formula & symmetry & system & functional & remark & result \\
\hline
reaction Ni(CH2CHCH2)(Cp)* → Ni(CH2CHCH)(Cp)* + H* on Si-terminated NiSi2(111) precovered with 5.2 I per nm² & - & simulation cell of 1.15 nm² in the surface plane & r2SCAN+rVV10//rev-vdW-DF2 & the same calculation in rev-vdW-DF2 missed its lab check on clean surfaces' barriers; the barrier may be too high, as the path starts above the reactants' lowest state; the barrier may be too low, as DFT didn't follow the whole path; it binds differently on the clean surface & difference in gas-referenced transition-state energy between the covered and clean surfaces (covered − clean) 0.23 eV \\
a-Ga-Zn-O (cation ratio Ga:Zn = 1:2) & - & Zn atom (bonded to 4 O at 1.90 to 2.13 Å), defect-free, melt-quenched sample 7 & LAK on r2SCAN geometries & such values missed their lab check; a learned potential made the glass & electric quadrupole interaction constant C_Q(⁶⁷Zn) 26.2 MHz \\
clean Rh(111) & - & etch step CCl4(g) → CCl3 (on 2 Rh) + Cl (on 3 Rh), where the CCl3 is held only through its Cl, with no bond from its C to the surface (CCl4 breaking its C-Cl bond), lateral cell area of 0.99 nm² & rev-vdW-DF2//r2SCAN+rVV10 & not checked against measurements; its electronic state is in doubt; r2SCAN+rVV10's magnetism here may be an artefact & adsorption energy of the reactant in the initial state, negative when bound -0.95 eV \\
RP-phase Ba2ZrO4 & - & (001) epilayer, biaxial strain 0%, SG P42/ncm, ideal R-P axes, a ≤ b & DFT-LDA & the same calculation in r2SCAN+rVV10 missed its lab check; functionals give different space groups; r2SCAN+rVV10 missed a lab check of how strain shifts anatase's soft mode & fractional soft-mode contribution to ε_ion along a 0.57; ratio of the soft-mode dielectric strength to the ionic permittivity along b 0.57 \\
amorphous SiOₓ (x = 1.5) containing one interstitial Ti atom & - & charge +1, Fermi level at the gap centre, ⟨lowest-energy site⟩ averaged over the simulation cells & DD-PBE0 on r2SCAN geometries & not checked against measurements; the glass is a bond-switching model; charge or spin leaves the guest in some cells; the glass settled further in some cells & dissolution energy with respect to a free Ti atom -2.36 eV \\
cleavage of the Si-N bond in SiF3-N(SiH3)2 (a Si3N4 model cluster) by aqueous F⁻ & - & without additional explicit water molecules, etchant 1 mol L⁻¹, associative route & r2SCAN-D4/SMD//B3LYP-D4 & this method missed its lab check; with so few waters the separated reactants lie too high, so the etchant seems too reactive & Gibbs free energy of association of the separated reactants into the reactant complex at 25 °C 16.5 kJ mol⁻¹; relative Gibbs energy of TS1 (Si-F formation, 25 °C, separated reactants taken as zero) 18.4 kJ mol⁻¹; free energy of the adduct intermediate relative to the isolated reactants at 25 °C -122.5 kJ mol⁻¹; ΔG_PC relative to isolated reactants (T = 25 °C) 32.2 kJ mol⁻¹ \\
(0001) surface of AlN with three fluorine atoms for every four outermost aluminum atoms & - & surface F atom (bonded to Al; 0.1 Å below the adsorbate-free surface's top heavy atom; one of 2 alike) beside reacted SiH2Cl2 (split into ClH2Si (on Al and F) and Cl (on Al)), coverage 1.00 × 10¹⁴ cm⁻² & r2SCAN ΔSCF on r2SCAN+rVV10 geometries & its lab check passed, but had no case like this; the slab has an unscreened polarization field; the slab's own field lowers the top's lines by roughly 0.55 eV against the substrate's; other products may be lower & F 1s binding energy (referenced to the vacuum level of the adsorbate-free surface, calibrated to one measured line) 690.63 eV \\
C replacing O, plus added H, near the interface of an amorphous Al2O3 layer on amorphous In3GaZn2O8 & - & a-Al2O3 side of interface 1, d = 0.3 Å & hybrid DFT (HSE06) & one site in one model; its depth differs with its charge & net spin magnetic moment in charge state +1 0.00 Bohr magnetons \\
H–Si(100)(2×1) with one Si–H bond per dimer atom & - & band of the skeletal bend at CH bonded to two C and Si (mixed with the Si-C stretch of CH bonded to two C and Si; bend of CH bonded to two C; the lower in wavenumber of 2 such; one mode per cell) at the reacting site after the step Si-H* + CoCp2 → Si-C5H5* + CoH(C5H5), lateral cell size 1.2 nm² & DFT (PBEsol) & not checked against measurements; the product may have lower forms; rough, from few k-points & IR intensity per cell summed over both in-plane directions 32 km/mol \\
GaP(001)-(2×2), H-covered & - & neutral O atom on P's site, one H atom per surface dimer, 1.18 nm² supercell & rev-vdW-DF2//r2SCAN+rVV10 & r2SCAN+rVV10 missed its lab check; includes a rearrangement of the surface & segregation energy, atomic layer 9 → atomic layer 3 (negative values favor segregation) -0.59 eV; seventh-layer segregation energy relative to the ninth atomic layer (negative if favorable) -0.14 eV \\
Mo (molybdenum) & No. 229 & unsupported 1.18-nm-thick nanosheet with (111) faces, made, 13 atomic layers thick, top surface covered by an ordered chlorine overlayer at 5.8 atoms nm⁻² & DFT (r2SCAN) & - & N(E_F) per atom of the conductor 0.612 states/(eV atom) \\
MgZnO2 (Pmc21) with Nb on 12.5% of the Mg sites (2.6×10²¹ cm⁻³) & - & ordered alloy, periodic array of neutral dopants, at the undoped r2SCAN lattice, no spin-orbit coupling & DFT (r2SCAN) & not checked against measurements & E − E_VBM of the second-lowest majority-spin Nb d level in the conduction band, band average 5.51 eV; lowest energy of the second-lowest majority-spin Nb d-like level lying in the conduction band, measured from the valence-band maximum 5.03 eV; upper edge of the second-lowest majority-spin Nb d resonance in the conduction band relative to the VBM 7.08 eV; occupation of the second-lowest Nb-d state within the conduction band (majority-spin channel) 0.0 %; Nb-projected weight of the second-lowest majority-spin Nb d level within the conduction band 53 % \\